Calculated properties

formula & symmetry & case & functional & result \\
\hline
beta-GeTe(100) slab & - & thickness t = 6.0 Å & PBEsol & ionization energy 4.02 eV \\
SnSi2Ge3(11-20) slab & P3m1 & 4.0 Å slab, dangling bonds saturated with H & LDA & electron affinity χ 3.15 eV \\
MgCd2ZnO4 & Pm & - & LDA & calculated largest spacing between adjacent energy levels near the Fermi level 0.490 eV; calculated HOMO-LUMO energy gap ΔEHL 0.490 eV \\
RuFe2Ni & P4/mmm & - & PBE & ΔHf 0.14 eV per atom \\